DFT results

According to PBE0, Ga on Zn's site next to N on O's site in wurtzite ZnO (P63mc) has a binding energy (positive if they attract) (Ga_Zn(+1) + N_O(0) → Ga_Zn–N_O(+1)) of 0.15 eV and a binding energy (positive if they attract) (Ga_Zn(+1) + N_O(-1) → Ga_Zn–N_O(0)) of 0.98 eV.

At the r2SCAN level, a neutral vacant Os site in Pm2Ni3OsGe4 (P-4m2) (Os-rich limit) shows a unrelaxed formation energy of 0.83 eV and a change of net moment without 4f moments of 0.0 μB.